Crystal, Space group, System, Method, Remark, Result
HfO2/SiO2 on Si(001), -, Hf atom (bonded to 4 O at 1.99 to 2.30 Å and 1 Hf at 3.37 Å; 1.8 Å from the defect's centre; 4.6 Å into the amorphous HfO2 from the SiO2/HfO2 interface nearest the channel's upper face) at an O vacancy (charge 0; 4.5 Å into the amorphous HfO2 from the SiO2/HfO2 interface nearest the channel's upper face) in a stack, PBEsol ΔSCF on HSE06 geometries, atoms' shifts narrowly missed their lab check; one small model of the interface; a final state kept from drawing electrons into an empty level; the frozen core made Hf's shifts 21% too large in test molecules, hafnium 4f binding energy minus its average over the interior of the amorphous HfO2 lacking the defect -0.58 eV; Hf 4f initial-state shift with respect to the average binding energy in the interior of the amorphous HfO2 without the defect -0.26 eV; final-state relaxation component of the hafnium 4f photoemission shift from the average line inside the amorphous HfO2 before the defect is introduced -0.32 eV
HfSiO4, I41/amd, "vacancy of O next to interstitial H, charge -3, atom: Hf with 1 H at 1.87 Å, 6 O at 2.21 to 2.73 Å, 1 Si at 2.52 Å and 1 Hf at 3.05 Å, 1.5 Å from the defect", HSE06 ΔSCF on r²SCAN geometries, "such values missed their lab check, which had only other elements; the frozen core may make Hf's shifts 10 to 20% too large", Hf 4f core-level shift relative to the perfect crystal -4.18 eV
orthorhombic Hf0.5Zr0.5O2(100) slab supported on non-crystalline SiO2, -, Hf atom (bonded to 6 O at 2.10 to 2.20 Å; 2.1 Å from the defect's centre; 3.6 Å into the orthorhombic Hf0.5Zr0.5O2 from the interface) at an O vacancy (charge 0; 4.5 Å into the orthorhombic Hf0.5Zr0.5O2 from the interface) in a stack, HSE06 ΔSCF, atoms' shifts narrowly missed their lab check; one small model of the interface; the alloy is an ordered stand-in; the frozen core made Hf's shifts 21% too large in test molecules, hafnium 4f binding-energy shift relative to the mean line inside defect-free orthorhombic Hf0.5Zr0.5O2 -0.31 eV